First-principles data

r²SCAN predicts that Mo substituting for Sc at the Σ11 (113)[1-10] symmetric tilt grain boundary in L12 Al3Sc (0.9 solute atoms per nm²) has a nearest-neighbor Mo-Al distance (shortest) of 2.65 angstrom, a nearest-neighbor Mo-Sc distance (shortest) of 2.94 angstrom, a Bader charge qB of the Mo impurity of -1.90 e and an expansion normal to the boundary relative to the clean boundary of -0.05 angstrom.